Calculated properties

According to RPBE//rev-vdW-DF2, CH3OH on Mo(110) with 6.2 preadsorbed I atoms per nm² (supercell area of 1.12 nm²) (remark: the same calculation in rev-vdW-DF2 missed its lab check on clean surfaces) has an energy of adsorption (negative = exothermic) of 0.38 eV and a change in E_ads with respect to the pristine surface (positive = less strongly bound) of 0.66 eV. According to r2SCAN+rVV10//rev-vdW-DF2, atomic I adsorbed on Ru(0001) precovered with 0.6 cymene per nm² (1.59 nm² cell, cymene: p-cymene) (remark: the same calculation in rev-vdW-DF2 missed its lab check on clean surfaces) has an energy of adsorption (negative = exothermic) of -3.78 eV.